Calculated properties

hexagonal Li6AsSb [P-6m2] by DFT-LDA => elastic-constant Debye temperature T_D 401.7 K
cubic NbIrPb [F-43m] by DFT-LDA => isotropic shear modulus μ (Hill approximation) 60.25 GPa, VRH Young's modulus 163.1 GPa, C11 266.2 GPa, C12 144.6 GPa, C44 59.88 GPa
SnC9Si2 [P-4m2], +2.4% uniaxial strain along [110] by AM05 => calculated E_g 0.00 eV
tetragonal CuGa2PS2 [I-4m2] by HSE => cell volume per atom 19.5 Å³/atom